With PBE, we obtain for C2SiTi (P63mc) (under uniaxial strain of -4.5% in the [1-100] direction) a volume of 11.6 Å³/atom. Calculations on PPbSeY (P4/mmm) with PBE yield a bulk modulus of 66 GPa. Calculations on Ge3O8Ti (C2/m) with vdW-DF2 yield a volume of 10.8 Å³/atom. With PBE, we obtain for the Na-Ag-Al compound NaAg3Al (P6/mmm) a volume of 19.9 Å³/atom. Calculations on PbSc2B2O7 (R32) with HSE06 yield a theoretical band gap of 5.56 eV. Calculations on HgZnSiTe4 (I-4) with PET-OMAD-S (machine-learned potential) yield an elastic constant C44 of 22.29 GPa. Calculations on Mo2S3 (P21/m) (+2.4% biaxial strain in the (100) plane, other dimensions held) with PBE yield a mean distance to the nearest neighbour of 2.397 Å, a shortest distance from Mo to its first shell of neighbours of 2.335 Å and a longest distance from Mo to its first shell of neighbours of 2.850 Å. With r2SCAN+rVV10, we obtain for CoO4Sb (I-4m2) ((100) in-plane biaxial strain of +1.6%) a density of states within about 0.2 eV of the Fermi level of 0.203 states/eV per atom and a spin polarisation near the Fermi level of 32.35 %.